## Cu2O(100) with 5.6 bridging OH per nm² (a model of copper's native oxide), carrying the product of MoCp2H2 → MoH(C5H5)2* + H*, reaction MoH(C5H5)2* + H2 → MoH2(C5H5)* + CpH, simulation cell cross-section 1.43 nm²
optB88-vdW//r2SCAN+rVV10 results
remark: not checked against measurements
activation barrier (from the adsorbed state): 2.04 eV
transition-state energy (relative to the separated reactants): 1.93 eV
reaction energy (from the separated reactants to the adsorbed products): 0.53 eV
reaction energy (from the separated reactants to the separated products): 1.59 eV
desorption energy of the gaseous product: 1.06 eV

## aminated m-HfO2(001) with 3.8 bridging NH2/nm² and 3.8 bridging OH/nm², reaction O-H* + Hf(NMe2)4 → O-Hf(NMe2)3* + HNMe2 (Hf(NMe2)4 = tetrakis(dimethylamido)hafnium), simulation cell cross-section 1.06 nm²
HSE06-D3(BJ)//r2SCAN+rVV10 results
remark: r2SCAN+rVV10 missed its lab check on barriers; a lower path may exist; crowded by its periodic images; the slab has a lower form
activation barrier (from the adsorbed state): 0.33 eV
transition-state energy (relative to the separated reactants): -1.34 eV

## pristine Ru(0001), reaction C3H8N* + H2O → NMe3 + OH* at a full inhibitor layer of trimethylamine (bound by NMe3 → C3H8N* + ½ H2; 3.2 per nm²), simulation cell cross-section 1.57 nm²
r2SCAN+rVV10 results
remark: this method missed its lab check on layers' densities and losses; includes a rearrangement of the surface
activation barrier (from the adsorbed state): 1.01 eV

## amorphous Ta2O5 with 4.7 OH per nm² plus the O-MoO2Br* groups left by O-H* + MoO2Br2 → O-MoO2Br* + HBr, reaction MoO2Br* + H2 → MoHO2* + HBr, simulation cell cross-section 1.27 nm²
optB88-vdW//r2SCAN+rVV10 results
remark: not checked against measurements; one patch of a glass that a learned potential made; the adsorbed and transition states count from slightly different forms of the surface; the precursor's own reaction is doubtful; the slab has a lower form
activation barrier (from the adsorbed state): 1.59 eV

## disordered RuO2 layer on Ru(0001), with 3.8 OH per nm² (a model of ruthenium's native oxide), reaction Mo(NtBu)2(NMe2)2 → Mo(NtBu)2(NMe2)* + NMe2* (Mo(NtBu)2(NMe2)2 = bis(tert-butylimido)bis(dimethylamido)molybdenum), simulation cell cross-section 1.57 nm²
rev-vdW-DF2//r2SCAN+rVV10 results
remark: r2SCAN+rVV10 missed its lab check on barriers; includes a change of the surface's moments; its electronic state is in doubt; one patch of a glass that a learned potential made
activation barrier (from the adsorbed state): 1.87 eV

## Si(110) slab with one H adsorbed on each Si atom of the top layer, reaction Si-H* + Ge2H6 → Si-GeH3* + GeH4, simulation cell cross-section 1.25 nm²
r2SCAN+rVV10 results
remark: this method missed its lab check on barriers; a lower path may exist
activation barrier (from the adsorbed state): 2.51 eV
transition-state energy (relative to the separated reactants): 2.27 eV

## bare TaN(100), cubic phase, distorted, reaction HfCp(OMe)3 → Hf(C5H5)(OMe)2* + OMe* (HfCp(OMe)3 = (cyclopentadienyl)trimethoxohafnium), simulation cell cross-section 1.54 nm²
r2SCAN+rVV10 results
remark: this method missed its lab check on barriers; a structure isn't fully relaxed; the ideal slab's distortion is peculiar to this cell
activation barrier (from the adsorbed state): 1.93 eV
transition-state energy (relative to the separated reactants): -2.65 eV

## pristine Cu(100), reaction Ru(EtCp)2 → C14H17Ru* + H* (by C-H scission; Ru(EtCp)2 = bis(ethylcyclopentadienyl)ruthenium) at a full inhibitor layer of butanethiol (bound by BuSH → C4H9S* + ½ H2; 5.9 per nm²), less one molecule per cell,, simulation cell cross-section 1.01 nm²
r2SCAN+rVV10 results
remark: not checked against measurements; a higher saddle may lie on the way; crowded by its periodic images; the reference layer relaxed to a lower form
activation barrier (from the adsorbed state): 2.65 eV

## pristine W(110), reaction C6H13F3NSi* → C3H4F3* + C3H9NSi* at a full inhibitor layer of (dimethylamino)dimethyl(3,3,3-trifluoropropyl)silane (bound by SiMe2(C2H4CF3)(NMe2) → SiC6H13NF3* + CH3*; 1.3 per nm²), simulation cell cross-section 1.48 nm²
RPBE//r2SCAN+rVV10 results
remark: r2SCAN+rVV10 missed its lab check on layers' densities and losses
activation barrier: 0.76 eV

## bare TiSi2(001) in the C54 phase, reaction C4H9S* → C4H9* + S* at a full inhibitor layer of butanethiol (bound by BuSH → C4H9S* + H*; 5.1 per nm²), simulation cell cross-section 1.57 nm²
RPBE//r2SCAN+rVV10 results
remark: r2SCAN+rVV10 missed its lab check on layers' densities and losses; the slab has a lower form
activation barrier: 0.78 eV

## a-SiO2 slab with 4.1 surface OH per nm², reaction C2H6ClSi* + H2 → C2H7ClSi + H* at a full inhibitor layer of dichlorodimethylsilane (bound by SiMe2Cl2 + H* → SiC2H6Cl* + HCl; 2.8 per nm²), simulation cell cross-section 1.45 nm²
r2SCAN+rVV10 results
remark: this method missed its lab check on layers' densities and losses; one patch of a glass that a learned potential made; the slab has a lower form
activation barrier (from the adsorbed state): 2.52 eV
transition-state energy (relative to the separated reactants): 2.45 eV
reaction energy (from the separated reactants to the adsorbed products): 0.96 eV
reaction energy (from the separated reactants to the separated products): 1.37 eV
desorption energy of the gaseous product: 0.42 eV

## bare TiN(100), reaction Cu(dmap)2 → Cu(dmap)* + dmap* (Cu(dmap)2 = bis(1-dimethylamino-2-propoxo)copper) at a full inhibitor layer of aniline (bound by aniline → C6H6N* + ½ H2; 4.5 per nm²), 1.78 nm² cell
optB88-vdW//r2SCAN+rVV10 results
remark: not checked against measurements; a surface atom is drawn up, over an unknown barrier; from a constrained structure, not a true saddle; its electronic state is in doubt
activation barrier (from the adsorbed state): 4.69 eV

## NH2/NH-terminated amorphous Si3N4 (4.3 NH2/nm², 4.3 NH/nm²), reaction C9H22NO3Si* → C9H20O3Si + NH2* at a full inhibitor layer of (3-aminopropyl)triethoxysilane (bound by APTES → SiC9H22NO3* + H*; 1.7 per nm²), simulation cell cross-section 1.16 nm²
r2SCAN+rVV10 results
remark: this method missed its lab check on layers' densities and losses; its edge-sharing tetrahedra may be unusually reactive; one patch of a glass that a learned potential made; the slab has a lower form
activation barrier: 2.90 eV
reaction energy (to the adsorbed products): 0.55 eV
reaction energy (to the separated products): 1.73 eV
desorption energy of the gaseous product: 1.18 eV

## pristine Pt(111), reaction C6H17N2Si* + H2O → SiMe2(NMe2)2 + OH* at a full inhibitor layer of bis(dimethylamino)dimethylsilane (bound by SiMe2(NMe2)2 → SiC6H17N2* + ½ H2; 1.2 per nm²), simulation cell cross-section 1.67 nm²
r2SCAN+rVV10 results
remark: this method missed its lab check on layers' densities and losses
activation barrier (from the adsorbed state): 1.75 eV
transition-state energy (relative to the separated reactants): 1.20 eV
reaction energy (from the separated reactants to the adsorbed products): 0.40 eV
reaction energy (from the separated reactants to the separated products): 2.09 eV
desorption energy of the gaseous product: 1.69 eV

## adsorbate-free Ge(100) with p(2×2) dimer buckling, reaction Si3H8 → Si2H5* + SiH3*, simulation cell cross-section 1.28 nm²
rev-vdW-DF2//r2SCAN+rVV10 results
remark: r2SCAN+rVV10 missed its lab check on barriers; a lower path may exist
activation barrier (from the adsorbed state): 0.88 eV
transition-state energy (relative to the separated reactants): 0.29 eV

## amorphous TiO2 (4.1 OH nm⁻²) after the ligand exchange O-H* + RuCp2 → O-Ru(C5H5)* + CpH, reaction Ru(C5H5)* + H2 → RuH(C5H5)* + H* (with that H on an atom that held the fragment), simulation cell cross-section 1.46 nm²
HSE06-D3(BJ)//r2SCAN+rVV10 results
remark: not checked against measurements; a lower path may exist; includes a rearrangement of the surface; one patch of a glass that a learned potential made
activation barrier (from the adsorbed state): 1.18 eV